Simulation summary

PBEsol predicts that monoclinic HgIn₂PbI₃Cl in Cm has an average volume per atom of 33 Å³ per atom. HISS gives tungsten replacing manganese (W_Mn) in a sheet of MgMn₂O₈ (1 in 6) (remark: doubtful) a VBM depth below vacuum of 9.6 eV. HSE06 predicts that the (11-20) surface of CdHg2Zn2S5 in R3m (8.0 Å film) has an electron affinity (EA) of 4.1 eV. HSE06 predicts that trigonal RbFeS₂O₈ in P3̄ (remark: not the ground state) has a calculated maximum bandgap in the neighbourhood of the Fermi energy of 3.707 eV, a calculated energy of the lowest unoccupied state relative to the highest occupied state of 3.707 eV and a maximum local spin moment of 4.247 μ_B. r2SCAN+rVV10 predicts that a neutral vacant barium site (Va_Ba) (11-fold site) in monoclinic Ba₂YB₂O₆Cl in P2₁/m (48-atom cell) has a total spin magnetic moment of the cell of 2 μ_B and a maximum local spin moment of 0.248 μ_B. PBEsol gives tetragonal TiAu₂Cu in P4/mmm an average volume per atom of 15 Å³ per atom. CAM-B3LYP predicts that tetragonal SnCd₂HgSe₄ in I4̄ (remark: doubtful: it includes the strain energy of another functional's geometry) has an alloy formation enthalpy from the I4̄2m parent compounds SnHg₃Se₄ and SnCd₃Se₄ of 1.604 meV/atom. HSE06 gives a neutral Ge vacancy (next to 4 Cu and 4 Ta) in TaCuGe2 in P4/nmm (32-atom cell) a density of states N(E) averaged over approximately EF ± 0.4 eV of 0.212 states/eV per atom. PET-OMat-S (machine-learned potential) predicts that orthorhombic MnCo₂Ga₈ in Cmmm (remark: without LO-TO splitting) has a highest phonon wavenumber at q = 0 (without LO–TO splitting) of 296 cm⁻¹. HSE06 gives orthorhombic HfZr₂N(100) in Immm (9.9 Å film) (remark: doubtful: it includes the strain energy of another functional's geometry) a specific surface energy of 2.4 J m-2. WC gives tetragonal TiNbAl₂ in I4̄m2 a density of states N(E) averaged over approximately EF ± 0.4 eV of 0.664 states/eV per atom. PBEsol predicts that hexagonal BaPdP(112̄0) in P6₃/mmc (4.2 Å film) has a work function Φ of 2.9 eV. r2SCAN+rVV10 gives rhombohedral BaCaBiBr(101̄1) in R3̄m (9.0 Å film) a calculated Eg^dir of 1.995 eV. r2SCAN+SOC gives a neutral titanium-on-antimony antisite (Ti_Sb) in hexagonal Ti₄SiC₂Sb in P6̄m2 (32-atom cell) a density of states N(E) averaged over approximately EF ± 0.4 eV of 0.523 states/eV per atom. LDA predicts that the (001) surface of Ir4Al in I4/m (9.6 Å film) has a work function Φ of 5.6 eV. vdW-DF-cx gives the (11-20) surface of Zr4C3P in R-3m (8.4 Å film) (remark: doubtful: it includes the strain energy of another functional's geometry) a specific surface energy of 3.1 J m-2. PBEsol predicts that fluorine replacing oxygen (F_O) (2-fold site) in orthorhombic BaO₈Cl₂ in Fddd (1 in 32) has a ΔE_sub of 0.0 eV. PBEsol predicts that a (100) film of RuZn3 (about 7 Å thick, with Cd for the outermost Zn) has an average nearest-neighbour interatomic distance of 2.590 Å, a distance between the outermost atomic planes of 6.880 Å and a distance from a substituent to the closest unsubstituted atom of the slab of 2.721 Å. rVV10 predicts that tetragonal Y₂O₂BrI in P4mm has a B0 of 39 GPa. PBEsol gives chlorine replacing selenium (Cl_Se) (site 2 of 2) in a sheet of Mo₄S₅Se₂Te (1 in 8) (remark: doubtful) a VBM depth below vacuum of 3.9 eV. r2SCAN+D3(BJ)-ATM gives Cd5HgSbSe5 in R3 (close pair) a calculated energy of the lowest unoccupied state relative to the highest occupied state of 0.000 eV. PET-OMat-S (machine-learned potential) predicts that Zr4TiPt in Amm2 has a formation energy per atom of -0.3 eV atom⁻¹. PBEsol gives LiTlZnSe2 in C2/m (remark: without LO-TO splitting) a highest phonon wavenumber at q = 0 (without LO–TO splitting) of 372 cm⁻¹. r²SCAN predicts that tetragonal Co₂Ni(001) in I4₁/amd (20.7 Å film) has a work function Φ of 4.6 eV.